Calculated properties

wurtzite AlN in P63mc, antimony-on-nitrogen substitution (Sb_N), net spin 1 μB at charge +1 and 0 μB at charge 0 by HISS (remark: such values missed their lab check) → emission width at 0 K (electron capture at charge +1) 0.54 eV
cleavage of adsorbed SiH4 to adsorbed SiH3 plus adsorbed H on Ru/Si-terminated CsCl-type RuSi(110) precovered to 2.1 tmm per nm², 0.97 nm² cell, tmm: trimethylenemethane by RPBE//rev-vdW-DF2 (remark: it may split as it lands) → activation barrier from the adsorbed reactant 0.35 eV
SiMe3(NMe2) adsorbed on fluorinated monoclinic ZrO2(001), with 7.5 bridging F per nm², coverage 0.93 per nm², intact by r2SCAN+rVV10 → shortest bond from adsorbate N to surface Zr 2.54 Å, largest change in Si-N bond length on adsorption 0.097 Å, largest change in C-N bond length on adsorption 0.040 Å, largest change in Si-C bond length on adsorption -0.013 Å
amorphous InZnO_x (In/Zn = 1/3), Zn atom (bonded to 4 O; 3.69 Å from the defect) at an O vacancy (charge 0; the missing O was bonded to 2 In and 1 Zn; nearest metals Zn at 1.2 Å, In at 1.9 Å, In at 2.1 Å, Zn at 3.2 Å and Zn at 3.4 Å) by r²SCAN (remark: not checked against measurements; a learned potential made the glass; with the core hole its sign may differ) → initial-state Zn 1s binding-energy shift (relative to its element's mean in the defect-free film) 0.03 eV, initial-state Zn 1s binding-energy shift (relative to the same atom without the defect) 0.16 eV